Simulation summary

Calculations on Ta₂S₃ (110) (P2₁/m) (t_film = 5.7 Å) with HSE06 hybrid DFT yield a calculated direct gap Eg,dir of 0.471 eV. With HSE06 hybrid DFT, we obtain for a neutral In vacancy defect in InAl₂NP₂ (Imm2) (30-atom supercell, elemental reference states) (remark: doubtful: it includes the strain energy of another functional's geometry) an energy of formation of 4.6 eV. With BLYP, we obtain for neutral interstitial Rh in Cs₃RhF₆ (R-3) (30-atom supercell) a net spin magnetization integrated over the cell of 1 μB and a largest atomic spin magnetic moment of 0.776 μB. Calculations on a sheet of AgSCO3F3 (R-3) (1 layer) with TASK yield an E_vac − E_VBM of 6.9 eV.